First-principles data

monoclinic GaIn$_4$PSb$_4$ (Cm) was studied in PET-MAD-S 1.6+D3(BJ) (machine-learned potential), where its Debye temperature from elastic wave velocities equals 217.3 K.
LaNiC2 (Amm2) was studied in MACE-MPA-0 (machine-learned potential), where its formation enthalpy equals -0.33 eV per atom.
orthorhombic ordered Zr$_{0.5}$Ti$_{0.5}$Si (Pmc2$_1$) (+2% [001] uniaxial strain, lateral dimensions fixed) was studied in PET-OMat-S (machine-learned potential), where its E$_{strained}$ − E$_{unstrained}$ equals 4.197 meV atom⁻¹ and its uniaxial stress (tension positive) equals 4.035 GPa.
Within LAK, monoclinic BiSbTe$_3$ (Cm) (48% unlike-species pairs, Cm ordering) (remark: doubtful: it includes the strain energy of another functional's geometry) is found to have a formation enthalpy of -0.05 eV per atom.